Computed values

r2SCAN + SOC run on La₂Ti₂O₅Se₂ (C2/m) finished: spin splitting ΔE_VB = 0.00 meV, k-linear spin-splitting coefficient of the valence band = 0.00 eV Å, spin-orbit-induced spin splitting in the conduction band = 0.00 meV, CB spin-splitting coefficient α = 0.00 eV Å
r2SCAN + SOC run on Ge₃Si₂O(PO₄)₆ (P-31c) finished: spin splitting ΔE_VB = 0.00 meV, k-linear spin-splitting coefficient of the valence band = 0.00 eV Å, spin-orbit-induced spin splitting in the conduction band = 0.00 meV, CB spin-splitting coefficient α = 0.00 eV Å
r2SCAN + SOC run on CsHg₂AlS₄ (I222) finished: spin splitting ΔE_VB = 0.00 meV, k-linear spin-splitting coefficient of the valence band = 0.07 eV Å, spin-orbit-induced spin splitting in the conduction band = 0.00 meV, CB spin-splitting coefficient α = 0.12 eV Å
r2SCAN + SOC run on Cu₁₅Ta₃Nb₂S₂₀ (P-42m) finished: spin splitting ΔE_VB = 0.00 meV, spin-orbit-induced spin splitting in the conduction band = 0.00 meV, CB spin-splitting coefficient α = 0.07 eV Å
r2SCAN + SOC run on C11H12ClN3O (P-1) finished: spin splitting ΔE_VB = 0.00 meV, k-linear spin-splitting coefficient of the valence band = 0.00 eV Å, spin-orbit-induced spin splitting in the conduction band = 0.00 meV, CB spin-splitting coefficient α = 0.00 eV Å
r2SCAN + SOC run on InF₃ (indium trifluoride) (R-3c) finished: spin splitting ΔE_VB = 0.00 meV, k-linear spin-splitting coefficient of the valence band = 0.00 eV Å, spin-orbit-induced spin splitting in the conduction band = 0.00 meV, CB spin-splitting coefficient α = 0.00 eV Å
r2SCAN + SOC run on RbHSO₄ (rubidium hydrogen sulphate) (P2₁/c) finished: spin splitting ΔE_VB = 0.00 meV, k-linear spin-splitting coefficient of the valence band = 0.00 eV Å, spin-orbit-induced spin splitting in the conduction band = 0.00 meV, CB spin-splitting coefficient α = 0.00 eV Å
r2SCAN + SOC run on Cs₂CdZnP₂ (Ibam) finished: spin splitting ΔE_VB = 0.00 meV, k-linear spin-splitting coefficient of the valence band = 0.00 eV Å, spin-orbit-induced spin splitting in the conduction band = 0.00 meV, CB spin-splitting coefficient α = 0.00 eV Å